First-principles data

According to WC, ZrMnZn3Hg (#160) has a net magnetization of 0.2 μB/atom.
At the DFT-LDA level, Mo2Ta2S3Te5 (P3m1) shows a net magnetization of 0.0 μB/atom.
According to HSE06 hybrid DFT, TiV2CrN4 (#74) (ordered Imma structure with 62% unlike-atom pairs) (remark: doubtful) has a net magnetization of 0.1 μB/atom.
According to DFT (PBEsol), CrPb (#198) (remark: not the ground state) has a net magnetization of 1.7 μB/atom.
At the M08-HX level, NdSF (P4/nmm) shows a net magnetization of 1.0 μB/atom.
According to optPBE-vdW, FeCoPt5 (#160) (uniaxial strain ε = +0.5% along [0001]) has a net magnetization of 0.9 μB/atom.
At the WC level, NbCo3Si2 (#123) (at the lattice parameters of NbCo3Al2) shows a net magnetization of 0.2 μB/atom.
According to r2SCAN meta-GGA, Fe3Ni (Immm) (at 2 GPa) has a net magnetization of 2.2 μB/atom.